{"formula": "clean NiSi(010) (Pnma setting, b the shortest axis)", "xc": "r²SCAN ΔSCF on r²SCAN+rVV10 geometries", "remark": "its lab check passed, but had no case like this; the thin slab distorts; the surface is metastable, as it has a lower form; its calibration, in a metal, may not carry over", "core-level Ni 2p3/2 binding energy (interior line, in the bulk, from the Fermi level, calibrated to one measured line) [eV]": 853.74}
{"formula": "clean (110)-oriented NiAl surface", "case": "surface Ni atom (bonded to 6 Al and 4 Ni, and to Sn of the adsorbate; 0.2 Å below the adsorbate-free surface's top heavy atom) beside intact adsorbed SnCl4, coverage 1.08 per nm²", "xc": "RPBE ΔSCF on r²SCAN+rVV10 geometries", "remark": "its lab check passed, but had no case like this; partly dissociated, with a bond stretched by over 18%; at best metastable, as a reacted form is lower", "core-level Ni 2p3/2 binding energy (from the Fermi level, calibrated to one measured line) [eV]": 853.01, "core-level Ni 2p3/2 binding-energy shift (relative to the substrate's own line) [eV]": 0.14}